According to HSE06, Au(i) in zinc-blende Ge0.5Si0.5 (ordered approximant, net defect charge +1 e) has a d(Au–Si) for the 3 closest Si atoms of 2.45 Å and a d(Au–Ge) for the 3 closest Ge atoms of 2.54 Å.